DFT results

BiSbSe2Te, two-dimensional structure, in-plane ε_xx = ε_yy = +0.75%
functional: HSE06@PBE
theoretical smallest direct gap: 1.768 eV

B4 ZnO
functional: HSE06@PBE
theoretical smallest direct gap: 2.564 eV
observed: band gap 3.2 eV (bulk)

Ca3AsSb (No. 221), -2.4% strain applied along the [110] axis
functional: GW (G₀W₀@PBE)
theoretical smallest direct gap: 0.912 eV

beta-Ga2O3 (C2/m), +1.5% biaxial strain in the (001) plane
functional: GLLB-SC
theoretical smallest direct gap: 4.269 eV
observed: unstrained Ga2O3 (β, C2/m): smallest direct gap 4.9 eV (ARPES)

SnSe2O6 (No. 14)
functional: PBE0+D3(BJ)-ATM
theoretical smallest direct gap: 5.619 eV

CsO3Cl (No. 62), +3.6% (001) biaxial strain
functional: HSE06@PBE
theoretical smallest direct gap: 7.303 eV

GeHfO3 (I4/m), at 0.5 GPa
functional: revTPSS
theoretical smallest direct gap: 2.163 eV

HfSn2GeO8 (P2/m)
functional: PBEsol0
theoretical smallest direct gap: 3.609 eV